DFT results

* B20 ruthenium monosilicide: PBEsol energy of formation -0.70 eV/atom; vs experimental value: RuSi (phase not stated): formation enthalpy = -15.9 kcal/mol (298 K)